* FeCoBe2 (space group I4/mmm), (114) surface: DFT-r2SCAN (remark: perhaps lowered by a distortion) surface energy σ 2.60 J m-2